We ran HSE06@PBE on AlB₅N₃Sb₃ (C2) and found that its calculated band-gap energy is 0.96 eV.

We ran DFT (PBE) on K4Na4SiGe3As8 (C2) (-2.4% biaxial strain in the (001) plane) (remark: doubtful) and found that its directionally averaged hole effective mass (harmonic mean) is 1.202 m_0.

When Na₂Nb₄O₁₁ (C2/m) is calculated with DFT (PBEsol), the Debye temperature from elastic constants is 329.4 K.

We ran LAK on CsCl-type LuAu (ε_biax = +3% in the (001) plane) and found that its average Fermi velocity is 7.634 10⁵ m/s and its average in-plane stress (σ_xx + σ_yy)/2 (tensile > 0) is 2.900 GPa.

We ran DFT (PBE) on MoFe2B4 (Immm) (+2.25% biaxial strain in the (100) plane) and found that its D(E) averaged from about 0.2 eV below to about 0.2 eV above E_F is 0.506 states/eV per atom, its electron spin polarization in an energy window around E_F is -57.69 %, its largest local spin magnetic moment μ_spin is 0.781 μ_B and its average in-plane stress (σ_xx + σ_yy)/2 (tensile > 0) is 12.57 GPa.

We ran PBE+D3(BJ) on TaIrS₄ (Pmn2₁) (ε_biax = +0.8% in the (001) plane) and found that its strain energy per atom is 1.514 meV/atom and its average in-plane stress (σ_xx + σ_yy)/2 (tensile > 0) is 1.710 GPa.

We ran DFT (PBE) on tetragonal perovskite PbTiO₃ and found that its calculated direct band gap is 2.884 eV.

We ran RPBE on MgZnO₂ (P3m1) (under biaxial strain of +2.4% in the (0001) plane, other dimensions fixed) (remark: without LO-TO splitting) and found that its highest phonon wavenumber at q = 0 (without LO–TO splitting) is 480 1/cm.